Calculated properties

crystal  symmetry  case  functional  remark  result
hydroxylated MgO(111), with 13.1 bridging OH per nm²  -  recoil ejection of H from the surface, 5.644 eV H recoil perpendicular to and away from the surface, outermost site, 1 H–O surface bond, cell area 0.91 nm², 0 K, one run  r2SCAN molecular dynamics  -  local moment μ_H (within atomic spheres, t = 1.81 fs) 0.00 μ_B; local moment μ_H (within atomic spheres, t = 4.72 fs) 0.30 μ_B; local moment μ_H (within atomic spheres, t = 9.66 fs) 0.36 μ_B; local moment μ_H (within atomic spheres, t = 16.9 fs) 0.38 μ_B
Ti60B15N25 as a non-crystalline solid  -  prepared by the melt-quenching technique  PBEsol  some light atoms bonded to each other; a learned potential made the glass  DOS at E_F 0.63 states/(eV atom)
amorphous In2O3  -  O atom (bonded to 4 In; 3.44 Å from the defect) at interstitial H (charge -1; as a hydroxyl; nearest metals In at 2.6 Å, In at 2.7 Å, In at 2.8 Å, In at 2.8 Å and In at 2.9 Å)  LAK on r2SCAN geometries  such values missed their lab check; a learned potential made the glass; metals trap two of the electrons, and in HSE06 such forms are almost never as stable as charge +1; includes a lasting rearrangement of the glass  ¹⁷O quadrupolar coupling constant C_Q -3.28 MHz
adsorbate-free anatase TiO2(101)  -  ordered monolayer of the sulfonic acid C10H5F17O3S (R-SO3H → RSO3* + H*, R = 1H,1H,2H,2H-perfluorodecyl, H* on a surface anion), grafting density 2.07 molecules/nm², 2 per simulation cell  BEEF-vdW on rev-vdW-DF2 geometries  this kind of calculation missed its lab check; such changes were mostly too negative  Φ_coated − Φ_uncoated (step in E_vac at zero band bending) 0.25 eV
clean m-ZrO2(-111)  -  surface Zr atom (bonded to 6 O, and to O of the adsorbate; 1.4 Å below the adsorbate-free surface's top heavy atom) beside reacted SiMe3(OMe) (split into C3H9Si (on O) and CH3O (on Zr)), adsorption density 0.75 nm⁻²  HSE06 ΔSCF on r2SCAN+rVV10 geometries  its lab check passed, but had no case like this; its calibration, in a metal, may not carry over; other products may be lower; less sure for a transition metal in a compound  Zr 3d5/2 core-level binding energy (CLBE, from the surface's pre-adsorption vacuum level, aligned to one measured peak) 186.78 eV
single Mn atom adsorbed at an A-type, square-microfaceted step of Ni(111)  -  -  transition-state theory on r2SCAN+rVV10 with RPBE's prefactor  this method missed its lab check on barriers; the prefactor is assumed, and may be tenfold off  step-edge exchange rate per path for adatom descent at 25 °C 4200 s⁻¹; step-edge exchange rate per path for adatom descent at 100 °C 230000 s⁻¹; step-edge exchange rate per path for adatom descent at 250 °C 2.1e+07 s⁻¹; step-edge exchange rate per path for adatom descent at 400 °C 2.7e+08 s⁻¹
cubic ruthenium monosilicide  Pm-3m  K-on-Si substitution (K_Si)  optB86b-vdW on r2SCAN geometries  not checked against measurements; may not be converged with the cell's size  heat of solution of potassium (references: bulk K and bulk Si) 4.39 eV
(2×1)-reconstructed Ge(100) surface with each dimer atom capped by a single H  -  band of the symmetric C-H stretch of CH3 bonded to Si (3 modes per cell) at the reacting site after the step Ge-H* + SiMe3(NMe2) → Ge-SiMe3* + HNMe2, slab model with a cell area of 1.3 nm²  r2SCAN+rVV10  not checked against measurements; the product may have lower forms  IR intensity per cell with the field normal to the surface 6.4 km/mol
otherwise H-terminated 3C-SiC(001)-(2×1) surface  -  reaction SiH3* → SiH3(g) (desorption of a radical) at a surface Si atom, adjacent Si-H group, surface supercell of 1.52 nm²  ωB97M-V//r2SCAN+rVV10  not checked against measurements  desorption energy 3.33 eV
gas-phase dissociative ionization e⁻ + BCl2(hmds) → BCl(hmds)⁺ + Cl + 2 e⁻  -  hmds: bis(trimethylsilyl)amido  B2GP-PLYP-D3(BJ)//ωB97X-D3(BJ)  not checked against measurements  thermodynamic threshold (T = 0 K) 10.19 eV
Cu_Si substitution at the coincidence-site-lattice interface between tetragonal MoSi2(110) and β-Si3N4(0001)  -  1 solute per 0.53 nm², 3:1 surface unit cell match, twist angle 29.9°, Si3N4 strain 3.1% and 2.8%  PBEsol  not checked against measurements; an idealized interface, with no sites tried inside the Si3N4  solute binding energy at the most stable site relative to a substitutional site in bulk MoSi2, negative if bound 0.22 eV
amorphous H12Si108 (a-Si:H, 10 at.% H)  -  one Kr atom  r2SCAN+rVV10  not checked against measurements; a learned potential made the glass; in some cells a lower path may be missing  energy barrier for permeation from the gas phase to the highest saddle point on the most favourable path through the glass, median across 5 simulation cells 4.90 eV; zero-point-corrected permeation barrier (maximum along the most favorable pathway through the glass, referenced to the isolated gas-phase species, median of 5 simulation cells) 4.92 eV; activation energy for diffusion, from the most stable site to the top of the easiest path through the glass (median of 5 cells) 5.14 eV; ZPVE-corrected diffusion energy barrier (top of the easiest percolation path through the glass, lowest-energy site taken as zero, median over 5 cells) 5.15 eV
Si(100)-(2×1), with one NH2 and one H on each dimer, and every NH2 on the same side of the row  -  reaction N-H* + ZrCp(NMe2)3 → N-Zr(C5H5)(NMe2)2* + HNMe2 (first ligand exchange), 1.18 nm² cell  HSE06-D3(BJ)//r2SCAN+rVV10  r2SCAN+rVV10 missed its lab check on barriers  E_a (from the adsorbed state) 0.48 eV; transition state energy E_TS referenced to the non-interacting reactants -0.33 eV; backward activation energy from the adsorbed product complex 0.59 eV; overall energy barrier including desorption (largest rise from any state to a subsequent one) 0.48 eV
MgCl2 on PtSe2 in antiparallel stacking halfway between AbC AcB and AbC BaC  -  anion positions in capital letters, lowest plane first, strained to remove the lattice mismatch  rev-vdW-DF2  not checked against measurements; sensitive to the choice of valence shells  E_tot − E_tot(AbC AcB stacking) 10.58 meV per unit cell; interlayer spacing d (between the facing atomic planes) 3.274 Å
unmodified rhodium (111)  -  ordered monolayer of the alcohol C12H26O (R-OH → RO* + ½ H2, R = dodecyl), grafting density 4.02 molecules/nm², 1 per simulation cell  optB88-vdW on rev-vdW-DF2 geometries  not checked against measurements  reaction energy per molecule relative to the uncoated surface and gas-phase molecules (negative = favorable) -1.73 eV
low-cristobalite SiO2(101) with 4.9 single silanol groups per square nanometre  -  reaction O-SiMe(OMe)2* + O3 → O-Si(OMe)2(OOOMe)* (oxidant's insertion; following O-H* + SiMe(OMe)3 → O-SiMe(OMe)2* + MeOH; the grafted Si is bonded to one O of the surface), 1.63 nm² simulation cell  HSE06-D3(BJ)//r2SCAN+rVV10  not checked against measurements; other bonds change too  ΔE_rxn from the separated reactants to the product -2.74 eV